First-principles data

With RPBE, we obtain for C14 Mn₂Ta(10-13) (slab: large) a CH₃ adsorption energy (RPBE) of 0.05 eV.
With RPBE, we obtain for the (100) surface of PtGeTe in P213 a CH₃ adsorption energy (RPBE) of 0.55 eV.
Calculations on IrLaSi₃(0 0 1) in #107 with RPBE yield a CH₃ adsorption energy (RPBE) of 0.72 eV.